Calculated properties

According to r²SCAN, Re$_6$IrCo [P4/mmm] has a density of 20.18 g/cm³, a mean distance to the nearest neighbour of 2.663 Å, a lattice constant a of 5.428 Å, a lattice constant c of 3.820 Å and a mean distance from the Re site to its 12 nearest neighbours of 2.710 Å. At the r²SCAN level, Mg$_4$S$_2$SeTe [P4/mmm] shows a density of 3.706 g/cm³, a mean distance to the nearest neighbour of 2.651 Å, a lattice constant a of 3.889 Å, a lattice constant c of 10.90 Å and a mean distance from the Mg site to its 6 nearest neighbours of 2.742 Å. According to GGA-PBEsol, PdAl$_2$Br$_4$Cl$_2$ [I4/mmm] has a density of 4.160 g/cm³, a mean distance to the nearest neighbour of 2.605 Å, a lattice constant a of 7.337 Å, a lattice constant c of 8.169 Å and a mean distance from the Al site to its 12 nearest neighbours of 3.429 Å. At the r²SCAN level, CoPtPd$_2$Si$_5$ [P3m1] shows a density of 7.352 g/cm³, a mean distance to the nearest neighbour of 2.347 Å, a lattice constant a of 3.735 Å, a lattice constant c of 11.35 Å and a mean distance from the Pd site to its 8 nearest neighbours of 2.568 Å. At the GGA-PBEsol level, TiCu$_2$ [Cmmm] shows a density of 7.408 g/cm³, a mean distance to the nearest neighbour of 2.502 Å, a lattice constant a of 4.384 Å, a lattice constant b of 13.35 Å, a lattice constant c of 2.679 Å and a mean distance from the Cu site to its 12 nearest neighbours of 2.663 Å. According to r²SCAN, TaZr$_2$TiN$_2$ [Amm2] has a density of 8.398 g/cm³, a mean distance to the nearest neighbour of 2.154 Å, a lattice constant a of 3.175 Å, a lattice constant b of 7.704 Å, a lattice constant c of 7.101 Å and a mean distance from the Ta site to its 3 nearest neighbours of 2.170 Å. According to r²SCAN, Sr$_2$ZrTaO$_6$ [I4/m] has a density of 6.681 g/cm³, a mean distance to the nearest neighbour of 2.148 Å, a lattice constant a of 5.727 Å, a lattice constant c of 8.236 Å and a mean distance from the Ta site to its 6 nearest neighbours of 2.011 Å. At the r²SCAN level, Hg$_3$Zn$_2$STe$_4$ [R3m] shows a density of 6.876 g/cm³, a mean distance to the nearest neighbour of 2.680 Å, a lattice constant a of 4.416 Å, a lattice constant c of 54.71 Å and a mean distance from the Hg site to its 4 nearest neighbours of 2.777 Å.